Calculated properties

r²SCAN+rVV10 run on a free-standing (100) film of 6 cation layers cut from polar orthorhombic (Pca21) ZrO2, polar axis c, 1×2 cell, bare, doped with 1 Ba for Zr and 1 O vacancy per 51 Å² cell, dopants in the outermost cation layer (remark: not checked against measurements; the doped film is only metastable) finished: incorporation energy per Ba dopant from rocksalt BaO, with monoclinic ZrO2 as by-product = -1.162 eV per Ba, vacuum-level offset of the doped film minus that of the undoped film (dopant-side face relative to the opposite face) = -1.75 eV
LDA on r²SCAN+rVV10 geometries run on unsupported (100) nanosheet comprising 6 cationic layers of orthorhombic Pca21-Hf0.5Zr0.5O2, polarization along c, Hf and Zr in alternating planes, 1×2 cell, clean surfaces, 1 Ba substituting for Hf and 1 O vacancy per 51 Å² cell, dopants in the central layers (remark: not checked against measurements) finished: incorporation energy per Ba dopant from rocksalt BaO, with monoclinic HfO2 as by-product = 1.248 eV per Ba